DFT results

Q: What does HSE06 give for a titanium-for-calcium substitution in CaYAu2Ga4 in Amm2, #38 (site fraction 1/4)?
A: The substitution energy is 1.6 eV.

Task: estimate the LDA result for Pb substituting for Zn in ZnAl2O4 spinel in Fd-3m (1 in 4) (remark: doubtful: it includes the strain energy of another functional's geometry).
Answer: substitution energy 3.8 eV

Task: estimate the SOGGA result for a chlorine-for-sulfur substitution (next to 1 Ag and 3 Ni) in Ni6AgS8 in R-3, #148 (site fraction 1/16) (remark: doubtful: it includes the strain energy of another functional's geometry).
Answer: substitution energy 0.1 eV

Task: estimate the PBEsol result for a germanium-for-aluminum substitution (next to 6 Al and 6 Ta) in TiTa5Al2C4 in P3m1, #156 (site fraction 1/8).
Answer: substitution energy 0.3 eV